Calculated properties

Formula	System	Theory	Remark	Shortest bond length Al-O [Å]	Longest bond length Al-O [Å]
bare α-Al2O3(0001)	surface Al atom (bonded to 5 O; 1.5 Å below the adsorbate-free surface's top heavy atom) beside reacted SiMe3(OMe) (split into C3H9OSi (on Al and O) and CH3 (on Al)), coverage 0.73 per nm²	r²SCAN+rVV10	other products may be lower	1.81	1.88